1. Si (Fd-3m), ordered alloy with As on 1 of 32 Si sites, neutral Si31As cell of symmetry I-43m, in tension along [111], other stresses relaxed: r²SCAN (remark: run without spin, though a magnetic state lies lower at the highest stress) energy relative to the unstrained structure at 15% tensile strain 202.3 meV per atom, energy relative to the unstrained structure at 17.5% tensile strain 259.0 meV per atom, energy relative to the unstrained structure at 18.2% tensile strain 274.1 meV per atom, energy relative to the unstrained structure at 18.8% tensile strain 287.5 meV per atom, energy relative to the unstrained structure at 19.4% tensile strain 301.7 meV per atom, energy relative to the unstrained structure at 20% tensile strain 315.2 meV per atom